nickel (space group No. 225), cadmium impurity atom on the (100) facet, unreconstructed, with the step along [011], on the vicinal (9 -1 1) surface with terraces 11.0 Å wide, one Cd per 7.3 Å of step
functional: RPBE on rescaled PBEsol geometries
remark: not checked against measurements
binding energy to the step (from its best terrace site to its best step site, positive if it gathers at steps): 0.15 eV
change in the step energy per length (on moving the Cd from the terrace to the step): -20 meV/Å
log10 of the ratio of its best step site's occupancy to its best terrace site's (dilute Boltzmann estimate at 25 °C): 2.6
log10 of the ratio of its best step site's occupancy to its best terrace site's (dilute Boltzmann estimate at 200 °C): 1.6
log10 of the ratio of its best step site's occupancy to its best terrace site's (dilute Boltzmann estimate at 400 °C): 1.1

Pt (space group Fm-3m), adsorbed atomic H on the (111) surface, unreconstructed, with the B step (close-packed, with a triangular microfacet), on the vicinal (332) surface with terraces 12.8 Å wide, one H per 8.3 Å of step
functional: GGA-PBEsol
remark: not checked against measurements; the binding is too near zero to tell its sign
binding energy to the step (from its best terrace site to its best step site, positive if it gathers at steps): 0.04 eV
change in the step energy per length (on moving the H from the terrace to the step): -5 meV/Å
log10 of the ratio of its best step site's occupancy to its best terrace site's (dilute Boltzmann estimate at 25 °C): 0.7
log10 of the ratio of its best step site's occupancy to its best terrace site's (dilute Boltzmann estimate at 200 °C): 0.5
log10 of the ratio of its best step site's occupancy to its best terrace site's (dilute Boltzmann estimate at 400 °C): 0.3

rhodium metal (space group No. 225), O adatom on the (111) surface, unreconstructed, with the B step (close-packed, with a triangular microfacet), on the vicinal (332) surface with terraces 12.3 Å wide, one O per 8.0 Å of step
functional: r2SCAN+rVV10 on rescaled PBEsol geometries
remark: not checked against measurements; run without spin, though the metal is nearly magnetic
binding energy to the step (from its best terrace site to its best step site, positive if it gathers at steps): 0.15 eV
change in the step energy per length (on moving the O from the terrace to the step): -18 meV/Å
log10 of the ratio of its best step site's occupancy to its best terrace site's (dilute Boltzmann estimate at 25 °C): 2.5
log10 of the ratio of its best step site's occupancy to its best terrace site's (dilute Boltzmann estimate at 200 °C): 1.6
log10 of the ratio of its best step site's occupancy to its best terrace site's (dilute Boltzmann estimate at 400 °C): 1.1

copper (space group No. 225), H adatom on the (100) surface, unreconstructed, with the step along [011], on the vicinal (9 -1 1) surface with terraces 11.4 Å wide, one H per 7.6 Å of step
functional: RPBE on rescaled PBEsol geometries
remark: not checked against measurements
binding energy to the step (from its best terrace site to its best step site, positive if it gathers at steps): 0.08 eV
change in the step energy per length (on moving the H from the terrace to the step): -10 meV/Å
log10 of the ratio of its best step site's occupancy to its best terrace site's (dilute Boltzmann estimate at 25 °C): 1.3
log10 of the ratio of its best step site's occupancy to its best terrace site's (dilute Boltzmann estimate at 200 °C): 0.8
log10 of the ratio of its best step site's occupancy to its best terrace site's (dilute Boltzmann estimate at 400 °C): 0.6